Simulation summary

* cubic strontium titanate, Rh_Ti center: G0W0 from r²SCAN + r²SCAN relaxation energies (remark: less sure for a partly filled d or f shell; the host's gap is unsure; not converged with the cell's size; not checked against measurements) transition level above valence band (0/-1) 1.28 eV
* zinc-blende ZnS (space group F-43m), Y_Zn center: HSE06 + a hydrogenic model with r²SCAN's band mass (remark: the host's gap may be too narrow; this method missed its lab check) transition level above valence band (+1/0) 3.34 eV, transition level below conduction band (+1/0) 0.04 eV
* 3C-silicon carbide (space group F-43m), (Al_Si–V_C) defect complex, in its lowest form at each charge: hybrid DFT (HSE06) (remark: not checked against measurements) transition level above valence band (+1/0) 2.09 eV, pressure coefficient of the transition level's height above the valence band (+1/0) -1 meV/GPa, pressure coefficient of the transition level's depth below the conduction band (+1/0) -1 meV/GPa
* monoclinic hafnium oxide (space group P2_1/c), (Nb_Hf–H_i) defect complex, net spin 0 μB at charge 0 and 1 μB at charge -1: DFT (r2SCAN) (remark: this method missed its lab check) transition level above valence band (0/-1) 3.59 eV, transition level below conduction band (0/-1) 0.99 eV
* cristobalite-like germanium diselenide (space group I-42d), Sc_Ge center: hybrid DFT (HSE06) (remark: less sure for a partly filled d or f shell; the host's gap may be too narrow; not checked against measurements) transition level above valence band (+1/-1) 0.53 eV, transition level below conduction band (+1/-1) 1.92 eV
* an extra Co atom in amorphous Zn2SiO4, mean over cells' lowest sites: r²SCAN+rVV10 on r²SCAN geometries (remark: not checked against measurements; a learned potential made the glass) transition level above valence band (+3/+2) 0.03 eV
* alpha-quartz SiO2 (space group P3221), F on O's site next to Hf on Si's site, net spin 1 μB at charge 0 and 0 μB at charge -1, in a metastable form at charge 0: DFT (r2SCAN) (remark: one charge is never the lowest (negative U); it has rearranged away from the named sites; this method missed its lab check) transition level above valence band (0/-1) 3.59 eV, transition level below conduction band (0/-1) 3.02 eV
* B-niobium pentoxide, Co_Nb center: r²SCAN with HSE06 band edges (remark: less sure for a partly filled d or f shell; the host's gap is unsure; this method missed its lab check) transition level above valence band (+5/+3) 0.85 eV, transition level below conduction band (+5/+3) 3.21 eV, transition level above valence band (+3/+1) 1.17 eV, transition level below conduction band (+3/+1) 2.90 eV, transition level above valence band (+1/0) 1.18 eV, transition level below conduction band (+1/0) 2.88 eV
* AlN (aluminum nitride), (Si_Al–V_N) defect complex, net spin 1 μB at charge -1 and 0 μB at charge -2, in a metastable form at charge -2: HISS (remark: one charge is never the lowest (negative U); this method missed its lab check) transition level above valence band (-1/-2) 6.00 eV, transition level below conduction band (-1/-2) 0.62 eV
* wurtzite GaN (space group P63mc), As on N's site next to a vacancy of N, net spin 0 μB at charge +3 and 1 μB at charge +2, in a metastable form at charge +2: DD-r²SCAN (remark: one charge is never the lowest (negative U)) transition level above valence band (+3/+2) 0.76 eV, transition level below conduction band (+3/+2) 2.93 eV
* Si (silicon), (Sb_Si–V_Si) defect complex, in its lowest form at each charge: hybrid DFT (HSE06) (remark: the spin is unsure) transition level above valence band (+1/0) 0.21 eV, pressure coefficient of the transition level's height above the valence band (+1/0) -15 meV/GPa, pressure coefficient of the transition level's depth below the conduction band (+1/0) -3 meV/GPa
* one extra Ir atom in phosphosilicate glass whose P:Si atomic ratio is 1:8, mean over cells' lowest sites: DD-PBE0 on r²SCAN geometries (remark: not checked against measurements; the glass is a bond-switching model) transition level above valence band (+3/+2) 1.66 eV, transition level above valence band (+2/+1) 4.29 eV, transition level above valence band (+1/0) 4.63 eV, transition level above valence band (0/-1) 7.10 eV
* rock-salt lead selenide (space group Fm-3m), Cl_Se center: HSE06 + a hydrogenic model with r²SCAN's band mass (remark: spin-orbit coupling matters here, and is left out; this method missed its lab check) transition level above valence band (+1/0) 0.72 eV, transition level below conduction band (+1/0) 0.00 eV
* Al7BN8 (space group Cm), Bi on Al's site, an ordered alloy, on the 4b site with 4 N neighbours at a mean 1.88 Å: hybrid DFT (HSE06) (remark: spin-orbit coupling matters here, and is left out; a charge may not be stable; the host's gap may be too narrow) transition level above valence band (0/-1) 4.38 eV, transition level below conduction band (0/-1) 0.66 eV
* GaAs (gallium arsenide), (Si_As–V_As) defect complex, in its lowest form at each charge: DD-r²SCAN transition level above valence band (+2/0) 0.23 eV, pressure coefficient of the transition level's height above the valence band (+2/0) -93 meV/GPa, pressure coefficient of the transition level's depth below the conduction band (+2/0) 207 meV/GPa
* β-gallium oxide (space group C2/m), (Cl_O–Mg_Ga) defect complex, in its lowest form at each charge: HSEsol (remark: not checked against measurements) transition level above valence band (+1/0) 0.40 eV, pressure coefficient of the transition level's height above the valence band (+1/0) -9 meV/GPa, pressure coefficient of the transition level's depth below the conduction band (+1/0) 53 meV/GPa
* GaSb (gallium antimonide), Pt_Ga center: r²SCAN+rVV10 with HSE06 band edges (remark: an unsure finite-size correction; spin-orbit coupling matters here, and is left out; less sure for a partly filled d or f shell; a charge may not be stable) transition level above valence band (-1/-2) 0.79 eV, transition level below conduction band (-1/-2) 0.09 eV
* 2H-MoTe2 (space group P63/mmc), interstitial Al: r²SCAN+rVV10 with HSE06 band edges (remark: a lower state may be missing) transition level above valence band (+1/-1) 0.62 eV, transition level below conduction band (+1/-1) 0.57 eV
* theta-alumina (space group C2/m), V_Al center, on the Al site with 4 O neighbours at a mean 1.77 Å, net spin 1 μB at charge -2 and 0 μB at charge -3: HISS (remark: an unsure charge correction; this method missed its lab check) transition level above valence band (-2/-3) 3.09 eV, transition level below conduction band (-2/-3) 4.75 eV
* titanium occupying one tungsten site in a single layer of 2H-WS2 in vacuum with both in-plane lattice constants expanded by 2%: rev-vdW-DF2 (remark: such values missed their lab check) transition level above valence band (+1/0) -0.37 eV, transition level below conduction band (+1/0) 1.82 eV, transition level relative to the vacuum level (+1/0) -6.24 eV, transition level above valence band (0/-1) 0.65 eV, transition level below conduction band (0/-1) 0.80 eV, transition level relative to the vacuum level (0/-1) -5.22 eV
* hexagonal La2O3 (space group P-3m1), Fe on La's site, net spin 4 μB at charge -1 and 3 μB at charge -2: hybrid DFT (HSE06) (remark: it has rearranged away from the named sites) transition level above valence band (-1/-2) 4.41 eV, transition level below conduction band (-1/-2) 0.83 eV
* InAlP2 (space group P-4m2), interstitial Si: r²SCAN with HSE06 band edges (remark: a lower state may be missing; the guest may have taken a host atom's site; a charge may not be stable; an unsure finite-size correction) transition level above valence band (+4/+3) 0.16 eV, transition level below conduction band (+4/+3) 2.11 eV
* zinc-blende aluminum phosphide (space group F-43m), Sr_Al center: hybrid DFT (HSE06) (remark: not converged with the cell's size; not checked against measurements) transition level above valence band (+1/0) 0.43 eV, transition level below conduction band (+1/0) 1.85 eV
* tetragonal BaTiO3 (space group P4mm), vanadium (V, which isn't a vacancy) on Ti's site: DD-RSH-CAM (remark: the perfect host is probably unstable at 0 K; a charge may not be stable; less sure for a partly filled d or f shell; this method missed its lab check) transition level above valence band (+1/0) 1.95 eV, transition level below conduction band (+1/0) 2.37 eV, transition level above valence band (0/-1) 2.36 eV, transition level below conduction band (0/-1) 1.96 eV, transition level above valence band (-1/-3) 3.20 eV, transition level below conduction band (-1/-3) 1.11 eV